Compound	System	Theory	Remark	Formation energy spread (1σ) over sites at charge -1 [eV]
F on O's site in amorphous InGaZnO4 (cooled at 270 K/ps)	Fermi level at the conduction band minimum, against ½F2 and ½O2	HISS	a learned potential made the glass; not checked against measurements; some of its traps are shallow in r2SCAN, and may ionise in a larger cell	0.50